DFT results

HSE06+D3(BJ) predicts that C8H6O4 in P-1 (at 4 GPa) has a lowest optical phonon frequency at Γ (imaginary shown as negative) of 83.22 cm^-1.
PET-OMAD-S (machine-learned potential) gives BaCd2P2 in P-3m1 (-1.5% biaxial strain in the (11-20) plane) a lowest optical phonon frequency at Γ (imaginary shown as negative) of 69.37 cm^-1.